Computed values

gaseous OsF6, name: osmium hexafluoride by ωB97M-V//ωB97X-D3(BJ) => spin multiplicity of the lowest electronic state 3
gaseous Hf(SH)2⁻, anion of: bis(sulfanyl)hafnium by ωB97M-V//ωB97X-D3(BJ) => spin multiplicity of the lowest electronic state 2
gaseous Ni(O2CH)2⁻, anion of: bis(formato)nickel by ωB97M-V//ωB97X-D3(BJ) => spin multiplicity of the lowest electronic state 2
gaseous AlCl(OtBu)⁻, anion of: (tert-butoxo)chloroaluminium by ωB97M-V//ωB97X-D3(BJ) => spin multiplicity of the lowest electronic state 1
gaseous RhCl2 by ωB97M-V//ωB97X-D3(BJ) => spin multiplicity M of the ground electronic state 4
gaseous [MoBr5]2 by ωB97M-V//PBE0-D3(BJ) (remark: a ground state's spin is unsure) => ground-state spin multiplicity, M = 2S + 1 3
gaseous PdMe2⁺, cation of: dimethylpalladium by ωB97M-V//ωB97X-D3(BJ) => spin multiplicity of the lowest electronic state 2
gaseous IrCp(C2H4)(CO) by ωB97M-V//PBE0-D3(BJ) => ground-state spin multiplicity, M = 2S + 1 1
gaseous IF2⁺, cation of: iodine difluoride by ωB97M-V//ωB97X-D3(BJ) => spin multiplicity of the lowest electronic state 1
gaseous Rh(CO)(PMe3)⁻, anion of: carbonyl(trimethylphosphine)rhodium by ωB97M-V//ωB97X-D3(BJ) => spin multiplicity of the lowest electronic state 1
gaseous MoCp(CO)(NO)⁺, cation of: carbonyl(cyclopentadienyl)(nitrosyl)molybdenum by ωB97M-V//ωB97X-D3(BJ) => spin multiplicity of the lowest electronic state 2
gaseous MoF2(NH2), name: amidodifluoromolybdenum by ωB97M-V//ωB97X-D3(BJ) => spin multiplicity of the lowest electronic state 4
gaseous FeCpCl(CO)⁻, anion of: carbonylchloro(cyclopentadienyl)iron by ωB97M-V//ωB97X-D3(BJ) (remark: a ground state's spin is unsure) => spin multiplicity of the lowest electronic state 4
gaseous IrO2Br2, name: dibromodioxoiridium by ωB97M-V//ωB97X-D3(BJ) => spin multiplicity of the lowest electronic state 2
gaseous Sb(CF3)⁻, anion of: (trifluoromethyl)antimony by ωB97M-V//ωB97X-D3(BJ) => spin multiplicity of the lowest electronic state 2
gaseous IrI, name: iridium monoiodide by ωB97M-V//ωB97X-D3(BJ) => spin multiplicity of the lowest electronic state 3